Calculated properties

compound & symmetry & system & method & remark & result \\
\hline
Mn7CuN2 & P4/mmm, No. 123 & - & DFT (PBEsol) & doubtful & D(E) averaged from about 0.2 eV below to about 0.2 eV above E_F 0.898 states/eV per atom; spin polarization ratio near the Fermi energy -35.03 %; largest on-site spin moment 2.658 μ_B \\
Ta2PdSb3 & P-4m2 & - & HSE06 hybrid DFT & - & E_form -0.23 eV atom⁻¹ \\
Ag2CoAl3 & P3m1, No. 156 & - & r2SCAN meta-GGA & - & spin polarization ratio near the Fermi energy -9.32 %; largest on-site spin moment 1.595 μ_B \\
ZrTi3Co2Si2 & Pm, No. 6 & - & PET-OMat-S (machine-learned potential) & - & E_form -0.59 eV atom⁻¹ \\
TiAlO3 & R3m & - & LDA+U+SOC & - & magnetic moment 0.20 μ_B/atom \\
FeSbTe & P2_1/c, No. 14 & - & HSE06 hybrid DFT & - & E_form 0.17 eV atom⁻¹ \\
BaNiPb2 & Cmcm & +1% uniaxial strain along [100] & r2SCAN meta-GGA & - & D(E) averaged from about 0.2 eV below to about 0.2 eV above E_F 0.648 states/eV per atom; E_strain 0.476 meV per atom; uniaxial stress (tension positive) 0.526 GPa \\
IrCoSi4 & R-3m, No. 166 & - & DFT (PBEsol) & - & cell volume per atom 13.9 Å3/atom \\
rutile-type ZrO2 & P42/mnm & - & N12 & - & energy difference ΔE with respect to the Pbcn phase 19.86 meV per atom \\
BaIn2 & Imma, No. 74 & - & HLE17 & - & D(E) averaged from about 0.4 eV below to about 0.4 eV above E_F 0.330 states/eV per atom \\
PdAuAl2 & P-3m1, No. 164 & - & TM & - & D(E) averaged from about 0.2 eV below to about 0.2 eV above E_F 0.461 states/eV per atom; average electron speed at the Fermi level 8.020 10⁵ m/s \\
Ti3Cu5Al2 & P4/mmm, No. 123 & - & DFT (PBEsol) & - & E_form -0.17 eV atom⁻¹ \\